Computed values

According to r2SCAN+rVV10, the reaction Hf-N + NH3 → Hf-NH2 + H-N of one molecule with one Hf-N bond in glassy Hf₂Si₂O₅N₂ (at one 2.06 Å bond picked for a low transition state, with the attacked Hf bonded to 3 O and 2 N, and the leaving N to 4 Hf at angles of 94°, 103° and 136° to the bond, before the molecule comes) (remark: a learned potential made the glass) has a q_Bader(attacked Hf) of 2.48 e and a Bader charge of the leaving nitrogen of -1.71 e.